Simulation summary

crystal & symmetry & system & theory & remark & result \\
\hline
Al2 Fe3 V3 & R3m & neutral Fe vacancy (site 3 of 3), supercell size: 32 atoms & DFT-r2SCAN & doubtful: a label or description may not fit the structure that was computed & mean outward shift of the defect site's first shell of neighbours -0.001 Å \\
Gd1 Mn1 Si1 & P4/nmm & neutral Gd vacancy, supercell size: 24 atoms & DFT-PBEsol & - & mean outward shift of the defect site's first shell of neighbours -0.025 Å; largest shift of a host atom 0.145 Å \\
Mo1 Nb2 Si8 W1 & Cmm2 & neutral Si vacancy (next to 1 Mo, 1 Nb, 5 Si and 3 W), supercell size: 36 atoms & DFT-r2SCAN & - & mean outward shift of the defect site's first shell of neighbours -0.001 Å; largest shift of a host atom 0.153 Å \\
Al1 Au4 P10 & R3m & neutral antisite Al on the Au sublattice (4-fold site), supercell size: 30 atoms & DFT-r2SCAN & - & mean outward shift of the defect site's first shell of neighbours 0.046 Å; largest shift of a host atom 0.121 Å \\